Simulation summary

MnIn(BF₄)F₂ (space group C2) was studied in r²SCAN+U, where its elastic constant (C11) equals 21.8 GPa, its elastic constant (C12) equals 18.7 GPa, its elastic constant (C13) equals 10.3 GPa, its elastic constant (C22) equals 21.9 GPa, its elastic constant (C23) equals 4.2 GPa and its elastic constant (C33) equals 20.7 GPa.

Within r2SCAN, AgBiCu₂F₈ (space group I422) is found to have an elastic constant (C11) of 97.4 GPa, an elastic constant (C12) of 55.5 GPa, an elastic constant (C13) of 68.3 GPa, an elastic constant (C33) of 149 GPa, an elastic constant (C44) of 14.2 GPa and an elastic constant (C66) of 28.1 GPa.

Within r2SCAN, Cu2MnSnSe2S2 (space group C2) is found to have an elastic constant (C46) of -1.2 GPa.

Within r2SCAN, Sr8CuIn2 (space group C2/m) is found to have an elastic constant (C44) of 15.6 GPa, an elastic constant (C55) of 7.8 GPa, an elastic constant (C66) of 16.6 GPa, an elastic constant (C15) of -2.9 GPa, an elastic constant (C25) of 1.1 GPa and an elastic constant (C35) of -2.9 GPa.

Within r2SCAN, CuAu₆In (space group P4/mmm) is found to have an elastic constant (C11) of 153 GPa, an elastic constant (C12) of 135 GPa, an elastic constant (C13) of 132 GPa, an elastic constant (C33) of 150 GPa, an elastic constant (C44) of 20.6 GPa and an elastic constant (C66) of 17.4 GPa.

NbAgZn₆ (space group P4/mmm) was studied in r2SCAN, where its elastic constant (C11) equals 184 GPa, its elastic constant (C12) equals 63.9 GPa, its elastic constant (C13) equals 103 GPa, its elastic constant (C33) equals 136 GPa, its elastic constant (C44) equals 62.9 GPa and its elastic constant (C66) equals 43.3 GPa.

Within r2SCAN, Y₅Zr (space group Cm) is found to have an elastic constant (C44) of 28.9 GPa, an elastic constant (C55) of 29.3 GPa, an elastic constant (C66) of 30.3 GPa, an elastic constant (C15) of -1.6 GPa, an elastic constant (C25) of 5.3 GPa and an elastic constant (C35) of 5.0 GPa.

Within r2SCAN, Rh₃AuGe₄ (space group Pm) is found to have an elastic constant (C11) of 283 GPa, an elastic constant (C12) of 131 GPa, an elastic constant (C13) of 110 GPa, an elastic constant (C22) of 198 GPa, an elastic constant (C23) of 113 GPa and an elastic constant (C33) of 224 GPa.

Within r²SCAN+U, MgMn₆O₁₂ (space group Cc) is found to have an elastic constant (C46) of 20.1 GPa.

SrLa3Ru (space group Pm-3m) was studied in r2SCAN, where its elastic constant (C11) equals 57.9 GPa, its elastic constant (C12) equals 26.0 GPa and its elastic constant (C44) equals 15.1 GPa.

Within r²SCAN+U, VSb(PO₄)₂ (space group P2₁/m) is found to have an elastic constant (C44) of 48.8 GPa, an elastic constant (C55) of 26.0 GPa, an elastic constant (C66) of 25.2 GPa, an elastic constant (C15) of -17.9 GPa, an elastic constant (C25) of 22.4 GPa and an elastic constant (C35) of -22.8 GPa.

MgGa₃Al₂ (space group Cmmm) was studied in r2SCAN, where its elastic constant (C11) equals 76.7 GPa, its elastic constant (C12) equals 54.7 GPa, its elastic constant (C13) equals 52.2 GPa, its elastic constant (C22) equals 96.6 GPa, its elastic constant (C23) equals 50.2 GPa and its elastic constant (C33) equals 101 GPa.